Calculated properties

| Formula | Method | Interface energy per unit area [J/m²] |
|---|---|---|
| MoSi2 on BP(001) | DFT-r2SCAN | 1.64 |
| Ho–CdTe (001) interface | DFT-r2SCAN | -1.80 |
| Re on InAlAs2(001) | DFT-r2SCAN | 1.48 |
| ZrB$_{2}$–CdS (10$\bar{1}$0) interface | DFT-r2SCAN | 0.920 |
| Be–InP (100) interface | DFT-r2SCAN | 1.44 |
| Ni2Si on SiGe(110) | DFT-r2SCAN | 1.22 |
| Os–InAs (100) interface | DFT-r2SCAN | 1.88 |
| Li–GaAs (100) interface | DFT-r2SCAN | -2.30 |
| La–GaAs (100) interface | DFT-r2SCAN | -4.19 |
| Ca–GaP (110) interface | DFT-r2SCAN | -2.66 |
| Tm–ZnS (001) interface | DFT-r2SCAN | -3.97 |
| Pd–Ge (110) interface | DFT-r2SCAN | -2.99 |
| V3Si on BeTe(110) | DFT-r2SCAN | 1.37 |
| PtSi–SiGe (110) interface | DFT-r2SCAN | 0.861 |
| RuO2 on InAlAs2(110) | DFT-r2SCAN | -2.87 |
| Cu on InGaAs2(110) | DFT-r2SCAN | 1.06 |
| RuO2 on Ge(111) | DFT-r2SCAN | -1.79 |
| VSi$_{2}$–InAlAs$_{2}$ (001) interface | DFT-r2SCAN | 1.59 |
| HfGe$_{2}$–InGaAs$_{2}$ (001) interface | DFT-r2SCAN | -0.227 |
| Na on InAs(001) | DFT-r2SCAN | -0.736 |
| Ir on CdSe(10-10) | DFT-r2SCAN | 1.63 |
| C49-TiSi2 on Si(110), with segregated Pd | DFT-r2SCAN | 0.921 |
| Ru–CdTe (001) interface | DFT-r2SCAN | 1.83 |
| Hf on AlSb(001) | DFT-r2SCAN | 0.308 |
| Li on InP(110) | DFT-r2SCAN | -3.01 |
| ZrGe–Ge (110) interface | DFT-r2SCAN | 1.16 |
| Pt$_{2}$Si–AlGaAs$_{2}$ (001) interface | DFT-r2SCAN | 0.236 |
| Ir on Si(111) | DFT-r2SCAN | -2.45 |
| Rh–CdZnTe$_{2}$ (001) interface | DFT-r2SCAN | 0.768 |
| Mg–BP (110) interface | DFT-r2SCAN | 0.963 |
| HfN–ZnSe (110) interface | DFT-r2SCAN | 0.869 |
| Ba–Ga$_{2}$AsP (001) interface | DFT-r2SCAN | -1.76 |